First-principles data

reaction Al(Me-amd)* → Al* + Me-amd* on Ru(0001), Me-amd: N,N'-dimethylacetamidinate | harmonic transition-state theory on optB88-vdW//rev-vdW-DF2 (remark: the same calculation in rev-vdW-DF2 missed its lab check on barriers) | log10 of the forward rate constant in s⁻¹ (200 °C): 7.3 | log10 of the forward rate constant in s⁻¹ (300 °C): 8.5 | log10 of the forward rate constant in s⁻¹ (400 °C): 9.4 | log10 of the backward rate constant in s⁻¹ (300 °C, per site at unit coverages): 9.0
the reaction MoO(acac)2(OH)* + H* → MoO(acac)2* + H2O* on Mo(110), acac: acetylacetonate | harmonic transition-state theory on optB88-vdW//rev-vdW-DF2 (remark: the same calculation in rev-vdW-DF2 missed its lab check on barriers; only an estimate, as no saddle converged) | log10 of the forward rate constant in s⁻¹ (200 °C, per site at unit coverages): -0.1 | log10 of the forward rate constant in s⁻¹ (300 °C, per site at unit coverages): 2.3 | log10 of the forward rate constant in s⁻¹ (400 °C, per site at unit coverages): 4.0 | log10 of the backward rate constant in s⁻¹ (300 °C, per site at unit coverages): 8.2
reaction Rh(acac)(cod)* → Rh(CH3C(O)CHC(CH2)O)(cod)* + H* on Rh(111) precovered with 1.3 acac per nm², 1.57 nm² cell, acac: acetylacetonate, cod: 1,5-cyclooctadiene | harmonic transition-state theory on r2SCAN+rVV10//rev-vdW-DF2 (remark: the same calculation in rev-vdW-DF2 missed its lab check on clean surfaces' barriers; the slab's lower magnetic state isn't used; may be too fast, as any rise to the separated fragments isn't counted) | log10 of the forward rate constant in s⁻¹ (200 °C): 9.0 | log10 of the forward rate constant in s⁻¹ (300 °C): 9.7 | log10 of the forward rate constant in s⁻¹ (400 °C): 10.1